DFT results

r2SCAN meta-GGA run on BaSrTi2O6 (P4/mmm), (101) surface, ending in half a plane of SrO over TiO2 finished: E_surf = 1.2 J/m2
r2SCAN meta-GGA run on SrPd2Al9 intermetallic (I41/amd), (100) surface plane, top layer a half layer of SrPdAl, then 2 Al finished: E_surf = 0.9 J/m2
r2SCAN meta-GGA run on calcium zinc phosphide CaZn2P2 (P-3m1), (0001) surface plane, top layer Zn, then P finished: E_surf = 0.6 J/m2
r2SCAN meta-GGA run on ordered Hf0.5Ti0.5O2 (I41/a), (112) surface plane, top layer O, then 2 O finished: E_surf = 1.4 J/m2